Computed values

LAK on r2SCAN geometries run on amorphous InGaZnO₄ quenched at 3 K/ps, O atom (bonded to 2 In and 1 Ga; 2.93 Å from the defect) at interstitial H (charge -1; as H on metal; nearest metals Ga at 1.7 Å, Zn at 1.9 Å, Ga at 2.4 Å, Ga at 2.6 Å and Ga at 3.2 Å) (remark: such values missed their lab check; a learned potential made the glass; usually not the lowest form at this charge) finished: oxygen-17 quadrupolar coupling C_Q = 4.59 MHz
HSE06 on r2SCAN geometries run on amorphous mixed oxide of indium, gallium and zinc in the atomic proportions 1:3:2, O atom (bonded to 1 Ga and 3 Zn; 3.17 Å from the defect) at interstitial H (charge -1; as a hydroxyl; nearest metals Ga at 2.3 Å, Zn at 2.5 Å, Ga at 2.8 Å, Zn at 2.8 Å and Ga at 2.9 Å) (remark: such values missed their lab check; a learned potential made the glass; metals trap two of the electrons, and in HSE06 such forms are almost never as stable as charge +1) finished: oxygen-17 quadrupolar coupling C_Q = 2.36 MHz